DFT results

Formula, Symmetry, System, Method, Remark, Dissociative adsorption barrier of gas-phase NH₃ (RPBE) [eV]
TiMnNi4Cu3Al5, R3m, (11-20) surface, RPBE, "on (11−20), with the saddle 0.10 eV below the gas", 0.00